clean W(110), reaction Hf(NMe2)4 → C8H23HfN4* + H* (by C-H scission; Hf(NMe2)4 = tetrakis(dimethylamido)hafnium) at a full inhibitor layer of trichloro(propyl)silane (bound by Si(nPr)Cl3 → SiC3H7* + 3 Cl*; 1.3 per nm²), A = 1.48 nm², P = 10 Pa
functional: transition-state theory on rev-vdW-DF2//r2SCAN+rVV10
remark: not checked against measurements; assumes that the H is carried off; the inhibitors move aside, over an unknown barrier; with estimated vibrations
log10 of the net rate per site in s⁻¹, ignoring competing reactions (150 °C): -1.8
log10 of the net rate per site in s⁻¹, ignoring competing reactions (250 °C): -2.8
log10 of the net rate per site in s⁻¹, ignoring competing reactions (350 °C): -3.4

non-crystalline Ga-Zn oxide of metal composition Ga:Zn = 1:2, Zn atom (neighbours O at 1.92, 1.99, 2.02 and 2.04 Å; H at 1.74 Å; nearest metal Zn at 2.82 Å; 1.74 Å from the defect) at interstitial H (charge 0; as H on metal; nearest metals Zn at 1.7 Å, Zn at 1.8 Å, Zn at 1.9 Å, Zn at 2.8 Å and Zn at 3.5 Å)
functional: HSE06 on r2SCAN geometries
remark: a learned potential made the glass; the structure isn't a minimum in HSE06; this form is never the stable one in HSE06
net s spin on the atom (in its PAW sphere): -0.010 electrons
net p spin on the atom (in its PAW sphere): -0.007 electrons
net d spin on the atom (in its PAW sphere): 0.052 electrons

α-cristobalite SiO2(101) with 4.9 single silanols per nm², etch step (*NH)2(*O)SiF + CH3F(g) → (*NH)(*O)SiF2 + *NH(CH3) (CH3F breaking the Si-N back bond; NH in place of two of the site's O neighbours), 1.63 nm² cell
functional: RPBE//r2SCAN+rVV10
remark: not checked against measurements
adsorption energy before reaction (negative if bound): -0.11 eV
reaction energy (from the separated reactants to the product): 0.98 eV
reaction energy (from the separated reactants to the product, at the best site found): 0.45 eV

CuAl2 (copper dialuminide) [I4/mcm], self-supporting film (orientation (100), thickness 2.9 nm), 29 atomic planes thick, aluminum outermost on each side, initially 1.09 Å from the aluminum plane beneath
functional: RPBE on rescaled r2SCAN geometries
density of states at the Fermi level: 0.360 states/(eV atom)

the asymmetric 95° grain boundary (-1 -1 0)/(-1 0 1) in FeB-type TiSi
functional: r2SCAN
remark: may depend on the cell's size
radius of the largest interstitial hole, to the nearest nucleus: 2.22 Å

amorphous In-Ga-Zn oxide (In:Ga:Zn = 3:1:1), O atom (bonded to 3 In and 1 Ga at 1.87 to 2.20 Å), defect-free, quenched sample 2
functional: LAK on r2SCAN geometries
remark: such values missed their lab check; a learned potential made the glass
quadrupole coupling C_Q of ¹⁷O: 2.50 MHz

first transition state in the aqueous cleavage of the Si-C bond of Si(OH)3-C(SiH3)3 (a cluster model of SiC or SiCO) by F⁻, 3 further explicit waters, etchant at 1 mol/L, associative path; at this point: Si-F forms
functional: B3LYP-D4/C-PCM
Si-C distance (bond to the leaving group): 1.907 Å
magnitude of the imaginary frequency: 160 cm-1
Si-F distance (forming bond): 2.153 Å
angle between the forming bond and the bond to the leaving group: 180 degrees

GaAs (gallium arsenide), substitutional Pd on the Ga site (PdGa)
functional: r2SCAN with HSE06 band edges
remark: spin-orbit coupling matters here, and is left out; may be too deep; less sure for a partly filled d or f shell; a charge may not be stable; a lower state may be missing
transition level above valence band (-1/-2): 1.19 eV
transition level below conduction band (-1/-2): 0.16 eV

cubic Sc2O3 [Ia-3], B on O's site
functional: DD-RSH-CAM
remark: the host's gap may be too wide
transition level above valence band (+4/+3): 4.22 eV
transition level below conduction band (+4/+3): 3.06 eV
transition level above valence band (+3/+2): 4.76 eV
transition level below conduction band (+3/+2): 2.51 eV
transition level above valence band (0/-1): 5.26 eV
transition level below conduction band (0/-1): 2.02 eV

RhH(CO)2 adsorbed on Rh(111)
functional: rev-vdW-DF2
Rh-H bond length within the adsorbate: 1.71 Å

gas-phase reaction PH2(tBu) + H2O → PH2(OH) + isobutane
functional: PBE0-D3(BJ)
magnitude of the transition state's imaginary frequency: 942 cm-1
O-H distance in the transition state (breaking bond): 1.079 Å
P-C distance in the transition state (breaking bond): 2.400 Å
C-H distance in the transition state (forming bond): 1.593 Å
P-O distance in the transition state (forming bond): 1.972 Å

gaseous Si2HCl5⁺, doublet, cation of: pentachlorodisilane
functional: ωB97X-D3(BJ)
Si-Cl bond length: 1.983 Å
Si-H bond length: 1.470 Å
Si-Si distance: 2.617 Å

dissociation of gaseous BH2(NH2) into BH2 and NH2
functional: CCSD(T)//ωB97X-D3(BJ)
remark: not checked against measurements
bond dissociation energy at 0 K: 6.01 eV

gaseous In(vinyl), name: vinylindium
functional: ωB97M-V without VV10//ωB97X-D3(BJ)
dipole moment: 0.43 D

vacuum-separated ZrO2 (001) slab containing 4 cation planes and constructed from the tetragonal structure (space group P42/nmc), Miller indices referred to a 3.6 × 3.6 × 5.2 Å cell, 2 H2O adsorbed per 26 Å² surface cell on each side
functional: r2SCAN+rVV10
remark: not checked against measurements; the film left that phase as it relaxed, and what it became depends on the search
change from the bulk in the spacing between cation layers 1 and 2 (counted from the surface, mean of both faces): -2.0 %
change from the bulk in the spacing between cation layers 2 and 3 (counted from the surface, mean of both faces): -2.3 %

fluorinated (0001) face of wurtzite-phase ZnO carrying 5.6 bridging fluorine atoms per square nanometer, after adsorbing 0.9 molecules of HF per square nanometer, 1.08 nm² surface cell
functional: r2SCAN+rVV10
remark: a rebuilt layer, which a real surface needn't reach; the polar slab has an unscreened field
highest occupied level of the slab's upper half (relative to vacuum): -6.56 eV
lowest unoccupied level of the slab's upper half (relative to vacuum): -4.93 eV

Mo3Al [Pm-3n], Mo-Al divacancy
functional: RPBE
remark: not checked against measurements
binding energy (positive if they attract) (Al vacancy and Mo vacancy): -0.04 eV

the gas-phase dissociative ionization e⁻ + TeH(SMe) → Te(SMe) + H⁺ + 2 e⁻
functional: ωB97M-V//ωB97X-D3(BJ)
remark: not checked against measurements
thermochemical threshold energy at 0 K: 15.98 eV

gas-phase dissociative electron attachment e⁻ + Mo(NtBu)(NMe2)2 → Mo(NtBu)(NMe2) + NMe2⁻
functional: PBE0-D3(BJ)//ωB97X-D3(BJ)
remark: not checked against measurements; a ground state's spin is unsure
thermochemical threshold energy at 0 K: 2.47 eV

CH3CH2CH3/Cu(111)
functional: optB88-vdW//rev-vdW-DF2
remark: the same calculation in rev-vdW-DF2 missed its lab check on binding energies
harmonic free energy of adsorption at 10 Pa (200 °C): 0.66 eV
harmonic free energy of adsorption at 10 Pa (300 °C): 0.87 eV
harmonic free energy of adsorption at 10 Pa (400 °C): 1.08 eV

H3PO4-assisted hydrolysis of the Si–N bond in the SiCN cluster model Si(NH2)3-NHSi(CH3)3 in aqueous solution, 3 additional explicit H₂O, etchant at 1 mol L⁻¹, associative reaction path
functional: ωB97M-V/C-PCM//B3LYP-D4
remark: this method missed its lab check
Gibbs energy of the product complex relative to the separated reactants (25 °C): -101.0 kJ/mol

cleavage of hydrogen from surface-bound CHC, with C2 and H both staying adsorbed, on tetragonal WSi2(112) terminated by silicon
functional: RPBE//rev-vdW-DF2
remark: a much lower path may exist
activation barrier from the adsorbed reactant: 1.86 eV

MoSi2 (molybdenum disilicide) [I4/mmm], self-supporting film (orientation (001), thickness 1.17 nm), 9-atomic-layer slab, Si-terminated on both sides, unrelaxed spacing of 1.29 Å to the subsurface Mo layer, ordered Cl adlayer of 9.7 atoms/nm² on the top surface
functional: RPBE on rescaled r2SCAN geometries
remark: not checked against measurements; the adsorbed atoms are so close that they probably repel and overlap
adsorption energy per Cl atom (against ½ Cl2, negative if bound, without zero-point energy): -1.74 eV

amorphous HfO2 with 6.7 OH/nm², reaction HfCl4 → HfCl3* + Cl* at a full inhibitor layer of benzenethiol (bound by PhSH + OH* → C6H5S* + H2O; 4.2 per nm²), less one molecule per cell,, A = 1.19 nm², P = 10 Pa
functional: transition-state theory on HSE06-D3(BJ)//r2SCAN+rVV10
remark: not checked against measurements; one patch of a glass that a learned potential made; the product can fall back, so it assumes a further step that takes 1 s; the top may be a constrained point on the way into the layer; with estimated vibrations
log10 of the net rate per site in s⁻¹, ignoring competing reactions (150 °C): -8.8
log10 of the net rate per site in s⁻¹, ignoring competing reactions (250 °C): -7.3
log10 of the net rate per site in s⁻¹, ignoring competing reactions (350 °C): -8.1

gas-phase reaction Te(OSiMe3)2 → Te(OSiMe3) + OSiMe3
functional: a collision-limit estimate on CCSD(T)//PBE0-D3(BJ)
remark: not checked against measurements
log10 of an upper bound on the high-pressure rate constant in s⁻¹ (200 °C): -13.1
log10 of an upper bound on the high-pressure rate constant in s⁻¹ (300 °C): -7.3
log10 of an upper bound on the high-pressure rate constant in s⁻¹ (400 °C): -3.2

Ni-terminated δ-Ni2Si(001) with a flat, clean surface, cut with its top layer 0.64 Å above the next (Si) layer, primitive surface cell
functional: PBEsol + Boltzmann transport
remark: the same calculation in r2SCAN missed its lab check on pure metals
diffuseness 1 - p of electron scattering (share of drift momentum lost, 0 if specular): 0.187
added resistivity times thickness per surface of a thick film (averaged over current directions): 3.41 μΩ cm nm
added resistivity times thickness per surface of a thick film (current along [010]): 3.87 μΩ cm nm
added resistivity times thickness per surface of a thick film (current along [100]): 2.94 μΩ cm nm
diffuseness 1 - p of electron scattering (share of drift momentum lost, 0 if specular) (before relaxation): 0.173
added resistivity times thickness per surface of a thick film (if it were fully diffuse): 18.23 μΩ cm nm

low-density a-InGaZnO4 (ρ = 5.53 g/cm³), O atom (bonded to 1 In, 1 Ga and 1 Zn; to 1 In, 1 Ga and 2 Zn without the defect; 3.99 Å from the defect) at interstitial H (charge +1; as a hydroxyl; nearest metals In at 2.6 Å, Ga at 2.6 Å, In at 3.0 Å, Ga at 3.0 Å and Zn at 3.5 Å)
functional: HSE06 on r2SCAN geometries
remark: such values missed their lab check; a learned potential made the glass; includes a lasting rearrangement of the glass
quadrupole coupling C_Q of ¹⁷O: 3.13 MHz

clean Si(001)-2×1, with one C atom in the nearest like top site that isn't bonded to the site, reaction SiH4(g) → SiH3* + H* (dissociative adsorption) at the two atoms of one dimer (bare Si and bare Si), 2.36 nm² cell
functional: rev-vdW-DF2//r2SCAN+rVV10
remark: r2SCAN+rVV10 missed its lab check on barriers
activation barrier (from the adsorbed state): 0.25 eV
transition-state energy (relative to the separated reactants): -0.09 eV
reverse barrier: 1.98 eV

half-monolayer (2×1) phase of O in triply coordinated sites on Mo(110), surface Mo atom (bonded to 2 O and 10 Mo, and to O and C of the adsorbate; 0.9 Å below the adsorbate-free surface's top heavy atom) beside intact adsorbed CO2, adsorbate coverage of 0.89 per nm²
functional: RPBE ΔSCF on r2SCAN+rVV10 geometries
core-level Mo 3d5/2 binding energy (from the Fermi level, calibrated to one measured line): 228.46 eV
core-level Mo 3d5/2 binding-energy shift (relative to the substrate's own line): 0.56 eV

gaseous Htfac, name: trifluoroacetylacetone (enol)
functional: B2GP-PLYP-D3(BJ)//ωB97X-D3(BJ)
vertical ionization energy: 10.05 eV
adiabatic electron affinity: 0.73 eV

the gas-phase dissociative ionization e⁻ + SiMe3(OiPr) → SiMe2(OiPr) + CH3⁺ + 2 e⁻
functional: B2GP-PLYP-D3(BJ)//ωB97X-D3(BJ)
remark: not checked against measurements
thermochemical threshold energy at 0 K: 13.66 eV

gaseous Mn(CO)4, name: tetracarbonylmanganese
functional: binary-encounter-Bethe (BEB) theory on Hartree-Fock orbitals with an ωB97M-V threshold
remark: not checked against measurements; its ionization threshold is unsure; Hartree-Fock's electronic state may differ from DFT's; a ground state's spin is unsure
total electron-impact ionization cross section at 8 eV: 0.124 Å²
total electron-impact ionization cross section at 10 eV: 0.589 Å²
total electron-impact ionization cross section at 12 eV: 1.06 Å²
total electron-impact ionization cross section at 15 eV: 1.63 Å²
total electron-impact ionization cross section at 20 eV: 3.17 Å²
total electron-impact ionization cross section at 30 eV: 7.09 Å²